chlorine substituted for silicon at the (131) twin boundary in C54-structured TiSi2, replacing Si at 0.5 Å from the GB plane, one solute per 0.73 nm² of boundary, axes chosen so that a < b < c; DFT (r2SCAN) (remark: not checked against measurements); segregation energy from a substitutional site in bulk TiSi2 (negative if bound) -0.36 eV